First-principles data

We ran SevenNet-l3i5 (machine-learned potential) on Co$_{8}$Fe$_{3}$Ru$_{3}$Ni$_{2}$ (Fmm2) and found that its V/N is 11.3 Å^3/atom.